At the r2SCAN+rVV10 level, Pnma IrSi(011) on Fm-3m SrO(100) (remark: this method failed a lab check: work of separation) shows an ideal work of separation (W_sep) of 1.81 J/m^2.
According to r2SCAN+rVV10, a tetragonal Hf₃Ge(100)/tetragonal CaMoO₄(001) junction has a shortest interfacial contact distance of 2.01 Å and an interface dipole potential of -0.41 eV.
According to a dielectric-dependent hybrid+SOC, the junction between K₀.₅Ag₀.₅Ta₀.₅Sb₀.₅O₃ and YInO₃ on YInO₃(001) (remark: this method failed a lab check: barrier for electrons) has a conduction band discontinuity ΔEc (positive if higher in YInO₃) of 0.433 eV.
According to r2SCAN+rVV10, P63/mmc Cd(0001) on Fd-3m Si(111) has a shortest interfacial contact distance of 2.63 Å.
According to r2SCAN+rVV10 with HSE06 band edges, a film of rhombohedral CaPdF₆(123̄2) on cubic GaN(110) has a valence band discontinuity ΔEv (positive if higher in CaPdF₆) of -2.79 eV and a conduction band discontinuity ΔEc (positive if higher in CaPdF₆) of -1.36 eV.
According to r2SCAN+rVV10, a half-Heusler ZrCoBi(110)/cubic ScNiBi(110) junction has an ideal work of separation (W_sep) of 3.29 J/m^2, a shortest interfacial contact distance of 2.66 Å and an interface dipole potential of -0.14 eV.
According to r2SCAN+rVV10 with HSE06 band edges, a film of trigonal La₂O₃(0001) on rhombohedral CsICl₂(101̄1) has a valence band discontinuity ΔEv (positive if higher in La₂O₃) of 0.15 eV and a conduction band discontinuity ΔEc (positive if higher in La₂O₃) of 2.21 eV.
According to r2SCAN+rVV10, Au(001) on LaAlO3(10−10) (rhombohedral perovskite structure) has an interfacial distance of 1.99 Å.
According to r2SCAN+rVV10 with HSE06 band edges, a CsCl-type PrCd(110) contact on cubic Mg₂Ge(110) (remark: this method failed a lab check: a barrier's change between two metals on one substrate; 4f levels left out) has an electron Schottky barrier of 0.11 eV and a hole Schottky barrier of 0.31 eV.
According to HSE, C replacing Si at the interface between Si(111) and SiO₂, abrupt interface structure (1.95×10¹⁴/cm²) (remark: an idealized interface; this method failed its lab check) has a segregation energy from bulk Si of -0.88 eV and a dopant-induced potential step at the SiO₂/Si interface (positive when SiO₂ bands rise relative to Si) of -0.20 eV.
According to r2SCAN+rVV10 with HSE06 band edges, a TiSi₂(001) (Cmcm) contact on hexagonal MoSe₂(0001) (remark: this method failed a lab check: a barrier's change between two metals on one substrate) has an electron Schottky barrier of 0.44 eV and a hole Schottky barrier of 0.96 eV.
According to r2SCAN with HSE06 band edges, a film of ScPt on ZnO(0001) (remark: this method failed its lab check) has an electron Schottky barrier of -0.95 eV and a hole Schottky barrier of 3.45 eV.
According to r2SCAN+rVV10, Ca(111) on SrMoO3(110) (cubic perovskite structure) (remark: this method failed its lab check) has a separation work of 1.82 J/m^2, an interfacial work of adhesion (bounded above by 2γ of the metal) of 1.12 J/m^2 and a θc of 0 °.
According to r2SCAN+rVV10, a film of Zn(0001) on TiAl-ended Ti₃AlC(001) has an interfacial distance of 2.03 Å.
At the r2SCAN with HSE06 band edges level, a film of HfSi on β-Ga₂O₃(100) (remark: this method failed its lab check) shows an electron Schottky barrier of 0.05 eV and a hole Schottky barrier of 4.14 eV.
At the r2SCAN with hybrid band edges level, the a-Ta₀.₇Ti₀.₃O₂.₃₅/GaN interface (remark: a learned potential made the glass) shows a valence band discontinuity ΔEv (positive if higher in GaN) of 1.066 eV.